Calculated properties

Q: What does v2-sregTM give for Sn4PbSi3 in Amm2?
A: The D(E) averaged from about 0.2 eV below to about 0.2 eV above E_F is 0.084 states/eV per atom.

Q: What does SCAN+rVV10 give for orthorhombic elemental bismuth (Bi) in Pnma (initialized in the P21/m phase) (remark: doubtful: the k-mesh, or the interpolation on it, may be too coarse)?
A: The D(E) averaged from about 0.2 eV below to about 0.2 eV above E_F is 0.436 states/eV per atom and the average electron speed at the Fermi level is 6.486 10⁵ m/s.

Q: What does DFT-r2SCAN give for tetragonal V7Mo in P4/mmm?
A: The D(E) averaged from about 0.2 eV below to about 0.2 eV above E_F is 1.496 states/eV per atom.

Task: estimate the MS-PBEl result for orthorhombic Ti2Al in Cmcm.
Answer: D(E) averaged from about 0.2 eV below to about 0.2 eV above E_F 0.856 states/eV per atom

Task: estimate the DFT-r2SCAN result for ZrAu2Al in P63/mmc (-2.4% biaxial strain in the (0001) plane).
Answer: D(E) averaged from about 0.2 eV below to about 0.2 eV above E_F 0.525 states/eV per atom, E_strain 15.60 meV atom⁻¹ and half-trace of the in-plane stress tensor (compression negative) -5.420 GPa

Task: estimate the vdW-DF-C09 result for hexagonal Hf3Zr3AgSb2 in P-62m.
Answer: D(E) averaged from about 0.2 eV below to about 0.2 eV above E_F 0.699 states/eV per atom

Task: estimate the r²SCAN+D4+SOC result for trigonal Ba2Ag6In in P-3m1.
Answer: D(E) averaged from about 0.2 eV below to about 0.2 eV above E_F 0.434 states/eV per atom

Task: estimate the DFT-HSE06 result for ZnNi5 in Cmmm.
Answer: D(E) averaged from about 0.2 eV below to about 0.2 eV above E_F 0.338 states/eV per atom, spin polarisation of the electronic states near the Fermi level -43.16 % and maximum atom-resolved spin moment 0.790 μ_B